DFT results

r2SCAN predicts that the (210) surface of FeSi-type OsSi (space group P213) has a surface formation energy of 2.52 J m⁻². r2SCAN gives a (001)-oriented CsPt₂Ge₂ surface (space group Fmmm) a work function Φ of 0.91 eV.